Computed values

Crystal & Symmetry & Functional & Result \\
\hline
Cu$_3$NiBa$_2$Si$_2$ & #156 & r²SCAN & K$_0$ 68 GPa \\
Pb$_3$Zr$_5$P & #193 & r²SCAN & Zr 4d PDOS at E$_F$ (states/eV/Zr atom) 0.73; Pb 6s PDOS at E$_F$ (states/eV/Pb atom) 0.006; Pb 6p PDOS at E$_F$ (states/eV/Pb atom) 0.10; P 3p PDOS at E$_F$ (states/eV/P atom) 0.15 \\
NiRbCs$_2$Br$_6$ & #164 & r2SCAN+U+rVV10 & average Cs Bader charge 0.85 e; average Rb Bader charge 0.84 e; average Ni Bader charge 1.00 e; average Br Bader charge -0.59 e \\
Y$_3$LaRb$_4$Te$_8$ & #166 & r2SCAN+rVV10 & principal component of the electric field gradient at the lanthanum site 1.72 ×10²¹ V/m²; La-site field-gradient asymmetry parameter 0.00; absolute value of the nuclear quadrupole coupling constant of lanthanum 8.58 MHz; maximum lanthanum nuclear quadrupole resonance (NQR) frequency 1.84 MHz; principal component of the electric field gradient at the yttrium site 0.61 ×10²¹ V/m²; Y-site field-gradient asymmetry parameter 0.92 \\
CoIn2NpO8 & C2/m & r2SCAN+U & ΔH$_f$ -1.89 eV/atom \\
MoCs$_2$Br$_4$Cl$_2$ & #12 & HSE & calculated energy gap 1.28 eV \\
Tl$_{2}$HgCdF$_{6}$ (thallium mercury cadmium fluoride) & C2/m & r²SCAN & ΔH$_f$ -1.99 eV/atom \\
MnNa$_2$Te$_2$ & #72 & r2SCAN+rVV10 & effective mass of electrons along the crystallographic a axis 0.99 m0; m$_e$* along b 1.1 m0; electron m* (∥ c) 1.2 m0 \\
Ti2TaB & Cmcm & r²SCAN & DOS at E$_F$ 0.83 per eV per atom \\
Mo$_3$W$_2$Nb & #74 & r²SCAN & worst-axis ρ$_{0λ}$ 9.06 ×10⁻¹⁶ Ω m² \\
In$_4$AuIr & #123 & r²SCAN & calculated E$_g$ (with SOC) 0.00 eV \\
Ir$_4$Rh$_3$Fe & #12 & r²SCAN & plasma energy 5.04 eV; √⟨v_F²⟩ 3.73 ×10⁵ m/s; figure of merit ρ$_{0λ}$ 8.25 ×10⁻¹⁶ Ω m²; ħω_p,min 3.40 eV; maximum plasma energy ħω_p 6.64 eV; best-axis ρλ 5.34 ×10⁻¹⁶ Ω m² \\